Within r²SCAN, Rh4PtGa5(110) in P4/mmm (4.1 Å thick layer) is found to have a γ_surf of 1.53 J m-2. Within WC, Y3PdCu2(110) in P4/mmm (9.7 Å thick layer) (remark: doubtful: it includes the strain energy of another functional's geometry) is found to have a γ_surf of 1.16 J m-2. Within AM05, the (11-20) surface of Co3Cu in R-3m (7.4 Å film) (remark: doubtful: it includes the strain energy of another functional's geometry) is found to have a γ_surf of 2.89 J m-2. Within GGA-PBEsol, Hf5Mn4Ru(110) in P4/mmm (4.4 Å thick layer) is found to have a γ_surf of 2.18 J m-2. Within r²SCAN, the (010) surface of Cd3HgSe4 in Pmc21 (14.9 Å film) is found to have a γ_surf of 0.25 J m-2. The (100) surface of MgZnO2 in Pmma (14.8 Å film) was studied in HSE12 (remark: doubtful: it includes the strain energy of another functional's geometry), where its γ_surf equals 0.87 J m-2. The (001) surface of SrPtGe in P213 (9.9 Å film) was studied in r²SCAN+D3(BJ)+SOC, where its γ_surf equals 1.30 J m-2. Within GGA-PBEsol, Mg3AuZn2(110) in P4/mmm (7.0 Å thick layer) (remark: doubtful: the cells may differ in a second way, such as a distortion that only some of them made, so their differences needn't come from the stated change) is found to have a γ_surf of 0.86 J m-2. YbGa(110) in Pm-3m (12.4 Å thick layer) was studied in PET-OMat-S (machine-learned potential), where its γ_surf equals 1.01 J m-2. Within HISS, lithium ozonide(010) in Imm2 (5.0 Å thick layer) (remark: doubtful: it includes the strain energy of another functional's geometry) is found to have a γ_surf of 0.39 J m-2. The (001) surface of Ti6AuGa5 in Immm (5.9 Å film) was studied in HSE (remark: doubtful: it includes the strain energy of another functional's geometry), where its γ_surf equals 1.74 J m-2. Co2PdNi2(10-11) in R-3m (4.4 Å thick layer) was studied in PET-OMat-S (machine-learned potential), where its γ_surf equals 2.09 J m-2. Within GGA-PBEsol, uranium(IV) oxysulfide(100) in P4/nmm (5.6 Å thick layer) is found to have a γ_surf of 1.13 J m-2. SrY4In5(110) in P4/mmm (5.3 Å thick layer) was studied in GGA-PBEsol, where its γ_surf equals 0.91 J m-2. Within r²SCAN, the (001) surface of ZrPdIn2 in Cmcm (13.9 Å film) is found to have a γ_surf of 1.49 J m-2. Within r²SCAN+SOC, YAgS2(001) in P-421m (8.2 Å thick layer) is found to have a γ_surf of 0.60 J m-2. The (11-20) surface of Pb3SSe2 in P-3m1 (8.5 Å film) was studied in LAK (remark: doubtful: it includes the strain energy of another functional's geometry), where its γ_surf equals 0.23 J m-2. The (001) surface of CsAuTeSe2 in C2/c (14.5 Å film) was studied in GGA-PBEsol, where its γ_surf equals 0.12 J m-2. Measurements on SiO2 (quartz, P3121) find a mean surface energy of 0.78 J/m² (powder). Within LDA, alpha-quartz silicon(IV) oxide(0001) (5.5 Å thick layer) (remark: doubtful: it includes the strain energy of another functional's geometry) is found to have a γ_surf of 2.55 J m-2. Y2FeC2(001) in C2/m (5.6 Å thick layer) was studied in HSE (remark: doubtful: it includes the strain energy of another functional's geometry), where its γ_surf equals 1.65 J m-2. Within PET-MAD-S 1.6 (machine-learned potential), the (010) surface of Tl2HfSe3 in P21/m (7.9 Å film) is found to have a γ_surf of 0.37 J m-2. When ZnSe (F-43m) is measured, the surface energy is 0.6 J/m² ((110) face, fracture energy, fracture experiments). zinc monoselenide(010) in Pmmn (12.3 Å thick layer) was studied in GGA-PBEsol, where its γ_surf equals 0.23 J m-2. Pd3Sn4(10-11) in R-3m (7.3 Å thick layer) was studied in GGA-PBEsol, where its γ_surf equals 0.80 J m-2. Within rigid-ion Morse (force field), GeSiO4(010) in Pc (7.1 Å thick layer) (remark: doubtful) is found to have a γ_surf of 2.01 J m-2.